At the HSE03 level, a sheet of Sn2ZnO3 (space group P21/m) (2 layers) shows an ionisation energy of 5.23 eV.
At the PBE0@PBE level, a (110)-oriented surface of InGaN2 (indium gallium nitride) (space group I-42d) (3.4 Å slab) shows an ionisation energy of 6.73 eV.
At the r²SCAN+rVV10 level, the zinc-blende HgSe(110) surface (space group F-43m) (13.0 Å slab) shows an ionisation energy of 5.51 eV. In the lab, HgSe (F-43m) shows an ionisation energy of 5.8 eV (photoelectric threshold).
At the PBE level, the cubic BaCl2(110) surface (12.9 Å slab) shows an ionisation energy of 6.11 eV.